First-principles data

## L12 Fe3Pt(3 1 1) surface, 6.6 Å thick
DFT-HSE06 results
computed bandgap energy: 0.00 eV

## NbS2 (P-6m2), sheet, 2 layers
HSE06+D3(BJ) results
computed bandgap energy: 0.00 eV
experimental value: bulk NbS2 (2H, P63/mmc): band gap 0 eV (a metal, no gap)